Formula & Symmetry & Case & Functional & Remark & Result \\
\hline
Hf₂ZnMgO₆ & No. 146 & - & HSE06@PBE & - & calculated band gap 6.56 eV \\
NaPbO₂ & No. 123 & - & MACE-MPA-0 (machine-learned potential) & - & bulk modulus 79 GPa \\
SnPb₇ & No. 156 & - & PBE & - & lowest optical phonon at the zone centre (negative if imaginary) 12.46 cm⁻¹ \\
Sc2InN3 & I4/mmm & +1.5% uniaxial strain along [110] & HSEsol & - & calculated band gap 1.56 eV \\
InSc₅Y₂N₈ & No. 65 & [010], [001] shear strain component = +2.25% & PBEsol & - & energy relative to the unstrained cell 2.675 meV/atom; shear stress 3.126 GPa \\
Al₃Ni₅ & No. 65 & -1% equibiaxial strain in (001) & PBEsol & - & energy relative to the unstrained cell 2.281 meV/atom; mean in-plane stress, positive in tension -3.030 GPa \\
GaCuLa₄O₈ & No. 12 & - & PBEsol & doubtful & hole mass (harmonic mean over directions) 1.184 m_e \\
KBiGe2O6 & I-42m & - & r2SCAN & - & volume 10.9 Å³ per atom \\
TiZrBa₂O₆ & No. 123 & relaxed from P4/mmm & PBE & - & volume 14.1 Å³ per atom \\
RuOS & No. 31 & -1.6% equibiaxial strain in (001) & SevenNet-l3i5 (machine-learned potential) & doubtful: it relaxed to a cell whose proportions differ from the given one's by over 8% & volume 13.1 Å³ per atom \\
Zr₂Al₂O₇ & No. 12 & - & r2SCAN & - & shortest distance from Al to its first shell of neighbours 1.721 Å; longest distance from Al to its first shell of neighbours 1.829 Å \\
Ni3PdGeSi3 & Pm & - & PBE & - & volume 13.4 Å³ per atom \\